r²SCAN run on MgZn5O6 (magnesium zinc oxide) in P-4m2, #115, neutral hydrogen interstitial (H_{i}), 48 atoms/cell finished: maximum host-atom displacement = 0.366 angstrom
r²SCAN run on Y2Fe2CSn2 in C2/m, #12 finished: Debye temperature from elastic constants = 337.3 K
mBEEF run on Al2SiTe (1 1 0) in I-42d, #122, slab thickness = 10.5 Å finished: E_vac − E_CBM = 4.5 eV
MACE-MPA-0 (machine-learned potential) run on Hf-In compound Hf2In in P21/m, #11 finished: average volume per atom = 22 Å3/atom